Calculated properties

Calculations on wurtzite-type GaN with beryllium substituted on 8.33% and silicon on 8.33% of the cation sites (0 GPa, Ga40Be4Si4N48 quasirandom supercell, single configuration, one polar domain) with DFT-HSE06 (remark: not checked against measurements) yield an elastic modulus C11 of 377 GPa, an elastic modulus C12 of 132 GPa, an elastic modulus C13 of 96 GPa, an elastic modulus C33 of 399 GPa and an elastic modulus C44 of 104 GPa.

With DFT (LDA), we obtain for wurtzite-type GaN with zinc substituted on 4.17% and tantalum on 2.08% of the cation sites (0 GPa, Ga45Zn2TaN48 quasirandom supercell, single configuration, one polar domain) (remark: not checked against measurements) an elastic modulus C11 of 354 GPa, an elastic modulus C12 of 138 GPa, an elastic modulus C13 of 103 GPa, an elastic modulus C33 of 389 GPa and an elastic modulus C44 of 92 GPa.